DFT results

| formula | system | method | remark | result |
|---|---|---|---|---|
| the reaction Mo(PhEt)2* → Mo(cyclo[C(CHCH3)CHCHCHCHCH])(PhEt)* + H* on Mo(110) precovered with 0.6 PhEt per nm² | 1.75 nm² cell, PhEt: ethylbenzene | harmonic transition-state theory on optB88-vdW//rev-vdW-DF2 | the same calculation in rev-vdW-DF2 missed its lab check on clean surfaces' barriers; may be too fast, as any rise to the separated fragments isn't counted | log10 kf(200 °C) in s⁻¹ 9.9; log10 kf(300 °C) in s⁻¹ 10.5; log10 kf(400 °C) in s⁻¹ 11.0 |
| CH3OH* → CH3* + OH* on CO-precovered Ir(111) (7.8 CO/nm²) | periodic surface cell of 1.03 square nanometres | harmonic transition-state theory on rev-vdW-DF2 | this method missed its lab check on clean surfaces' barriers; the layer rearranges into a higher form than its reference, and a lower one may exist; a lower path, on which other bonds change too, may exist | log10 kf(200 °C) in s⁻¹ -9.5; log10 kf(300 °C) in s⁻¹ -5.6; log10 kf(400 °C) in s⁻¹ -2.8; common logarithm of the rate constant of the back reaction in s⁻¹ per site, at 300 °C and unit coverages -3.3; log10 of the reactive sticking probability at 300 °C, assuming no blocking by the layer -19.4 |
| the reaction Sc(MeCp)3* → Sc(cyclo[C(CH2)CHCHCHCH])(MeCp)2* + H* on Al/Sc-terminated Al3Sc(111) precovered with 2.0 (MeCp) per nm² | 2.03 nm² cell | harmonic transition-state theory on r²SCAN+rVV10//rev-vdW-DF2 | the same calculation in rev-vdW-DF2 missed its lab check on clean surfaces' barriers; the surface itself rearranges; may be too fast, as any rise to the separated fragments isn't counted | log10 kf(200 °C) in s⁻¹ 3.9; log10 kf(300 °C) in s⁻¹ 5.6; log10 kf(400 °C) in s⁻¹ 6.7 |
| the reaction TiCpCl3* → Ti(cyclo[CCHCHCHCH])Cl3* + H* on Si-terminated C54-TiSi2(111) precovered with 17.6 Ti per nm² | 1.36 nm² cell | harmonic transition-state theory on r²SCAN+rVV10//rev-vdW-DF2 | the same calculation in rev-vdW-DF2 missed its lab check on clean surfaces' barriers; the program warned about an electronic state; an adsorbed state may be short-lived; it may split as it lands; only an estimate, as no saddle converged; may be too fast, as any rise to the separated fragments isn't counted; further bonds break past the saddle | log10 kf(200 °C) in s⁻¹ 9.8; log10 kf(300 °C) in s⁻¹ 10.4; log10 kf(400 °C) in s⁻¹ 10.9 |
| surface dissociation step AlF2* + * → AlF* + F* on Al/Ru-terminated RuAl(110) | - | harmonic transition-state theory on r²SCAN+rVV10//rev-vdW-DF2 | the same calculation in rev-vdW-DF2 missed its lab check on barriers; the slab's lower magnetic state isn't used | log10 kf(200 °C) in s⁻¹ 8.6; log10 kf(300 °C) in s⁻¹ 9.4; log10 kf(400 °C) in s⁻¹ 9.9; common logarithm of the rate constant of the back reaction in s⁻¹ per site, at 300 °C and unit coverages 12.8 |
| formation of MoP* and PF3* from MoP(PF3)* on the Mo/N-terminated (001) facet of β-phase Mo2N | - | harmonic transition-state theory on RPBE//rev-vdW-DF2 | an earlier saddle may be higher; further bonds break past the saddle | log10 kf(200 °C) in s⁻¹ 6.5; log10 kf(300 °C) in s⁻¹ 7.6; log10 kf(400 °C) in s⁻¹ 8.4; common logarithm of the rate constant of the back reaction in s⁻¹ per site, at 300 °C and unit coverages 9.1 |
| bond scission in SiH2F* yielding SiH2* + F* on Si-terminated HfSi(210) (axes chosen so that b < c < a) | - | harmonic transition-state theory on rev-vdW-DF2 | this method missed its lab check on barriers | log10 kf(200 °C) in s⁻¹ 10.3; log10 kf(300 °C) in s⁻¹ 10.8; log10 kf(400 °C) in s⁻¹ 11.1; common logarithm of the rate constant of the back reaction in s⁻¹ per site, at 300 °C and unit coverages 6.7 |
| reaction Zr(MeCp)* → Zr* + (MeCp)* on Al-terminated D023-ZrAl3(110) | - | harmonic transition-state theory on RPBE//rev-vdW-DF2 | - | log10 kf(200 °C) in s⁻¹ -13.2; log10 kf(300 °C) in s⁻¹ -8.8; log10 kf(400 °C) in s⁻¹ -5.7; common logarithm of the rate constant of the back reaction in s⁻¹ per site, at 300 °C and unit coverages 8.2 |
| the reaction Ru(tmm)(CO)3* → Ru(tmm)(CO)2* + CO* on Ru(10-15) precovered with 11.8 H per nm² | 1.69 nm² cell, tmm: trimethylenemethane | harmonic transition-state theory on optB88-vdW//rev-vdW-DF2 | the same calculation in rev-vdW-DF2 missed its lab check on clean surfaces' barriers; a ligand is bound by another atom than usual; may be too fast, as any rise to the separated fragments isn't counted | log10 kf(200 °C) in s⁻¹ 12.9; log10 kf(300 °C) in s⁻¹ 12.9; log10 kf(400 °C) in s⁻¹ 12.9 |
| the reaction SiH3N(CH3)2* → SiH2N(CH3)2* + H* on Co/Si-terminated CoSi(100) precovered with 3.4 CO per nm² | 1.17 nm² cell | harmonic transition-state theory on rev-vdW-DF2 | this method missed its lab check on clean surfaces' barriers; an adsorbed state may be short-lived; it may split as it lands; may be too fast, as any rise to the separated fragments isn't counted | log10 kf(200 °C) in s⁻¹ 12.4; log10 kf(300 °C) in s⁻¹ 12.6; log10 kf(400 °C) in s⁻¹ 12.8 |
| CHCHCC(ads) → C2H2(ads) + C2(ads) on mixed-terminated (Co/Si) CoSi2(110) | - | harmonic transition-state theory on rev-vdW-DF2 | this method missed its lab check on barriers | log10 kf(200 °C) in s⁻¹ 1.5; log10 kf(300 °C) in s⁻¹ 3.6; log10 kf(400 °C) in s⁻¹ 5.1; common logarithm of the rate constant of the back reaction in s⁻¹ per site, at 300 °C and unit coverages 4.9 |
| adsorbed Ti(CH3)Cl splitting into adsorbed TiCl and adsorbed CH3 on the Al-terminated (110) facet of Al3Ti, precovered with 5.7 Al(CH3) nm⁻² | periodic surface cell of 1.4 square nanometres | harmonic transition-state theory on r²SCAN+rVV10//rev-vdW-DF2 | the same calculation in rev-vdW-DF2 missed its lab check on clean surfaces' barriers; the layer has a lower arrangement that the search missed; the saddle has no imaginary mode on a rigid slab; the search may have missed a lower arrangement of the layer | log10 kf(200 °C) in s⁻¹ 4.9; log10 kf(300 °C) in s⁻¹ 6.3; log10 kf(400 °C) in s⁻¹ 7.3 |
| elementary step CC(O)CC(CF3)O* → CCCC(CF3)O* + O* on the Al/Cu-terminated θ-CuAl2(101) surface | - | harmonic transition-state theory on rev-vdW-DF2 | this method missed its lab check on barriers; the surface itself rearranges | log10 kf(200 °C) in s⁻¹ 2.4; log10 kf(300 °C) in s⁻¹ 4.3; log10 kf(400 °C) in s⁻¹ 5.7; common logarithm of the rate constant of the back reaction in s⁻¹ per site, at 300 °C and unit coverages -3.2 |
| surface reaction RuF5* → RuF4* + F* on the (110) face of CsCl-type RuSi with mixed Ru–Si termination and 7.2 preadsorbed CH3 per nm² | periodic surface cell of 0.97 square nanometres | harmonic transition-state theory on r²SCAN+rVV10//rev-vdW-DF2 | the same calculation in rev-vdW-DF2 missed its lab check on clean surfaces' barriers; the surface itself rearranges; the layer rearranges into a higher form than its reference, and a lower one may exist; the saddle has no imaginary mode on a rigid slab; the saddle is mainly another motion than the bond's breaking; may be too fast, as any rise to the separated fragments isn't counted | log10 kf(200 °C) in s⁻¹ 8.2; log10 kf(300 °C) in s⁻¹ 9.1; log10 kf(400 °C) in s⁻¹ 9.8 |
| reaction Rh(hfac)(CO)2* → Rh(CO)2* + hfac* on Rh(111) precovered with 5.7 CO per nm² | 1.57 nm² cell, hfac: hexafluoroacetylacetonate | harmonic transition-state theory on RPBE//rev-vdW-DF2 | the barrier may be too high, as the path starts above the reactants' lowest state; may be too fast, as any rise to the separated fragments isn't counted; the reactant is unbound in this method, so this means little | log10 kf(200 °C) in s⁻¹ 1.7; log10 kf(300 °C) in s⁻¹ 3.6; log10 kf(400 °C) in s⁻¹ 4.9 |
| reaction HfH(NH2)(Cp)* → HfH(Cp)* + NH2* on Hf/N-terminated HfN(100) | - | harmonic transition-state theory on RPBE//rev-vdW-DF2 | - | log10 kf(200 °C) in s⁻¹ -0.8; log10 kf(300 °C) in s⁻¹ 1.6; log10 kf(400 °C) in s⁻¹ 3.2; common logarithm of the rate constant of the back reaction in s⁻¹ per site, at 300 °C and unit coverages 9.9 |
| CH2NH2* → CH2NH* + H* on the Al-terminated NiAl(100) surface | - | harmonic transition-state theory on RPBE//rev-vdW-DF2 | - | log10 kf(200 °C) in s⁻¹ 4.3; log10 kf(300 °C) in s⁻¹ 5.9; log10 kf(400 °C) in s⁻¹ 7.0; common logarithm of the rate constant of the back reaction in s⁻¹ per site, at 300 °C and unit coverages 1.7 |
| cleavage of CH3* into CH2* and H* on Al/Cu-terminated η2-CuAl(001) (setting with b shortest and a longest) | - | harmonic transition-state theory on rev-vdW-DF2 | this method missed its lab check on barriers | log10 kf(200 °C) in s⁻¹ -4.9; log10 kf(300 °C) in s⁻¹ -2.0; log10 kf(400 °C) in s⁻¹ 0.1; common logarithm of the rate constant of the back reaction in s⁻¹ per site, at 300 °C and unit coverages 2.1 |
| reaction Zr(CH3O)(MeCp)2(CH3)* + H* → Zr(MeCp)2(CH3)* + CH3OH* on Si-terminated ZrSi2(021) (axes c < a < b) | - | harmonic transition-state theory on RPBE//rev-vdW-DF2 | only an estimate, as no saddle converged | log10 of the forward rate coefficient in s⁻¹ per surface site at 200 °C, for unit coverages of the reactants -8.9; log10 of the forward rate coefficient in s⁻¹ per surface site at 300 °C, for unit coverages of the reactants -5.1; log10 of the forward rate coefficient in s⁻¹ per surface site at 400 °C, for unit coverages of the reactants -2.5; common logarithm of the rate constant of the back reaction in s⁻¹ per site, at 300 °C and unit coverages 8.6 |
| reaction TiCpCl3* → Ti(cyclo[CCHCHCHCH])Cl3* + H* on Al-terminated γ-TiAl(110) precovered with 7.3 Cl per nm² | periodic surface cell of 1.37 square nanometres | harmonic transition-state theory on rev-vdW-DF2 | this method missed its lab check on clean surfaces' barriers; the surface itself rearranges; the layer rearranges into a lower form than its reference; counts from the reactant's rearranged layer; the top may be too high, as its layer is in a higher form than the reactant's; the search may have missed a lower arrangement of the layer; may include a further rebuilding of the surface; the layer is metastable; may be too fast, as any rise to the separated fragments isn't counted | log10 kf(200 °C) in s⁻¹ 0.2; log10 kf(300 °C) in s⁻¹ 2.3; log10 kf(400 °C) in s⁻¹ 3.8 |
| the reaction SiCl4* → SiCl3* + Cl* on Ni/Si-terminated NiSi(111) precovered with 1.9 (Cp) per nm² | 1.54 nm² cell | harmonic transition-state theory on rev-vdW-DF2 | this method missed its lab check on clean surfaces' barriers; the saddle is mainly another motion than the bond's breaking; may be too fast, as any rise to the separated fragments isn't counted | log10 kf(200 °C) in s⁻¹ 8.1; log10 kf(300 °C) in s⁻¹ 8.9; log10 kf(400 °C) in s⁻¹ 9.4; log10 of the reactive sticking probability at 300 °C, assuming no blocking by the layer -2.9 |
| cleavage of one H atom from adsorbed CH2CCHCCH2 to form CH2CCCCH2* and H* on the Sc/Si termination of ScSi(010) (axes chosen so that c < a < b) | - | harmonic transition-state theory on rev-vdW-DF2 | this method missed its lab check on barriers | log10 kf(200 °C) in s⁻¹ -0.2; log10 kf(300 °C) in s⁻¹ 2.2; log10 kf(400 °C) in s⁻¹ 3.8; common logarithm of the rate constant of the back reaction in s⁻¹ per site, at 300 °C and unit coverages 2.3 |
| the reaction SiFN(CH3)2* → N(CH3)2* + SiF* on Si/Ti-terminated Ti5Si3(0001) | - | harmonic transition-state theory on optB88-vdW//rev-vdW-DF2 | the same calculation in rev-vdW-DF2 missed its lab check on barriers; the program warned about an electronic state | log10 kf(200 °C) in s⁻¹ -0.1; log10 kf(300 °C) in s⁻¹ 2.3; log10 kf(400 °C) in s⁻¹ 4.0; common logarithm of the rate constant of the back reaction in s⁻¹ per site, at 300 °C and unit coverages 4.4 |
| the reaction Al(C2H5)(Cp)* → Al(Cp)* + C2H5* on Al/Ir-terminated IrAl(110) | - | harmonic transition-state theory on RPBE//rev-vdW-DF2 | an adsorbate's ring lies on the surface, and has nearly left its metal; the barrier may be far too high, as the top wasn't joined to the reactant; no saddle, as the path falls straight to the products | log10 kf(200 °C) in s⁻¹ 3.5; log10 kf(300 °C) in s⁻¹ 5.3; log10 kf(400 °C) in s⁻¹ 6.6 |